Q: What does r2SCAN give for KNaLi2Be4Sb2P2 (Cm) (remark: doubtful)?
A: The relative permittivity εr (electronic contribution, averaged over directions) is 8.176 and the direction-averaged n(0) is 2.859.

Q: What does rMGGAC give for BiLaNi (F4̄3m)?
A: The hole effective mass (harmonic mean over directions) is 0.218 m0.

Task: estimate the PBEsol result for Hg2Al (Cmmm).
Answer: atomic volume 21.1 A^3/atom

Q: What does r2SCAN give for Ga₃N₄Y (I4̄2m) (cell parameters taken from InGa₃N₄)?
A: The static εr is 11.0.

Task: estimate the BEEF-vdW result for Ti3S2Se2Te2 (P3m1).
Answer: atomic volume 24.6 A^3/atom

Q: What does HSE06 give for AuBrRb₂ (R3m) (cell parameters taken from Rb₂AuI)?
A: The calculated electronic band gap is 3.09 eV.

Task: estimate the MVS result for AlAuMg₂Te₄ (I4̄2m) (under 1.5 GPa).
Answer: calculated electronic band gap 2.73 eV

Q: What does rSCAN give for Ga2AlNP2 (I-4m2) (-3.6% biaxial strain in the (001) plane, other dimensions held)?
A: The strain energy Es is 39.74 meV per atom and the direction-averaged in-plane stress σip (positive for tension) is -11.02 GPa.

Q: What does HSE06 give for Ti6GaN (R-3)?
A: The D(E) averaged from about 0.2 eV below to about 0.2 eV above EF is 0.540 states/eV per atom.

Q: What does r2SCAN+D3(BJ) give for S₂Se₄Zr₃ (P3m1)?
A: The ρ is 4.907 g/cm^3, the mean nearest-neighbor separation is 2.632 Å, the lattice parameter along the a axis is 3.746 Å, the lattice parameter c is 18.20 Å and the average of the 6 shortest interatomic distances from the Zr site is 2.647 Å.

Task: estimate the PET-OMat-S (machine-learned potential) result for Cr₃N (P6₃22) (-3% (0001) biaxial strain).
Answer: strain energy Es 23.37 meV per atom and direction-averaged in-plane stress σip (positive for tension) -12.86 GPa

Q: What does LDA give for H₅I₂N (Imm2) (remark: doubtful)?
A: The hole effective mass (harmonic mean over directions) is 0.957 m0.

Q: What does PBEsol give for O₄SiSn (I4̄) (+4.5% (001) biaxial strain)?
A: The lowest optical phonon frequency at Γ (imaginary shown as negative) is 111.6 cm⁻¹.

Task: estimate the N12 result for GaPS₂Se₂ (C2).
Answer: hole effective mass (harmonic mean over directions) 0.832 m0

Task: estimate the PBEsol result for tribarium tungstate (C2/m).
Answer: formation energy from the elements -2.75 eV/atom

Q: What does r2SCAN give for RuGe2 (C2/m) (at 5 GPa)?
A: The lattice parameter along the a axis is 8.930 Å, the cell parameter along the b axis is 3.053 Å, the lattice parameter c is 7.607 Å, the ρ is 9.024 g/cm^3, the mean nearest-neighbor separation is 2.467 Å and the minimum first-shell coordination distance d_min of Ru is 2.473 Å.